When a Si atom (bonded to 1 H at 1.48 Å and 3 Si at 2.31 to 2.35 Å; bonded to the added H; 2.0 Å into the Si from the interface) at N on Si's site with added H (charge 0; 3.5 Å into the Si from the interface) in a stack of (001)Si/SiO2 structure is calculated with PBEsol ΔSCF on HSE06 geometries (remark: atoms' shifts narrowly missed their lab check; one small model of the interface; the frozen core made Si's shifts 12% too large in test molecules), the ΔE_B(Si 2p) referenced to the mean E_B inside the Si without the defect is -0.14 eV, the Si 2p core-level shift in the initial-state approximation, relative to the average for atoms inside the silicon in the absence of the defect is -0.46 eV and the Si 2p BE shift due to core-hole screening, relative to the mean line inside the Si in the absence of the defect is 0.32 eV.